DFT results

## matlockite-type lead fluoroiodide
vdW-DF-cx results
enthalpy of formation: -1.51 eV/atom

## strontium pyroniobate (Sr2Nb2O7) [Cmc21]
r²SCAN results
enthalpy of formation: -3.20 eV/atom

## Tl6Se2IBr [Pmn21]
HSE06+D3 results
enthalpy of formation: -0.52 eV/atom

## Pb2MgWO6 [Fm-3m]
r2SCAN+rVV10 results
enthalpy of formation: -2.14 eV/atom

## ThRuSi [P4/nmm]
GGA-PBE results
enthalpy of formation: -0.80 eV/atom

## plutonium arsenide (PuAs) [Fm-3m]
r²SCAN results
enthalpy of formation: -1.41 eV/atom

## lanthanum borogermanate (LaGeBO5) [P31]
r²SCAN results
enthalpy of formation: -2.78 eV/atom

## NdPt2H2 [P6/mmm]
r²SCAN results
enthalpy of formation: -0.70 eV/atom

## TlCaF3 [Pm-3m]
r²SCAN results
enthalpy of formation: -3.26 eV/atom

## LiGa3O5 [Cm]
r²SCAN results
enthalpy of formation: -2.03 eV/atom

## Ti2MoAl [P4/mmm]
r²SCAN results
enthalpy of formation: -0.36 eV/atom

## fcc protactinium
r²SCAN results
enthalpy of formation: 0.03 eV/atom

## ThAuPb [F-43m]
r²SCAN results
enthalpy of formation: -0.55 eV/atom

## Zr2PTe2 [R-3m]
vdW-DF3-opt2 results
enthalpy of formation: -1.16 eV/atom

## NaLuO2 [R-3m]
r²SCAN results
enthalpy of formation: -3.02 eV/atom

## HfSi2PoO8 [C2/m]
r²SCAN results
enthalpy of formation: -2.62 eV/atom